Simulation summary

At the r²SCAN level, a Mn substitutional on Ga in monoclinic ordered Ga₀.₁₂₅Al₀.₈₇₅N (Cm, No. 8) (chemically ordered alloy) shows a local magnetic moment on the Mn atom in charge state 0, within its PAW sphere of 3.57 μ_B and a local magnetic moment on the Mn atom in charge state -1, within its PAW sphere of 4.26 μ_B.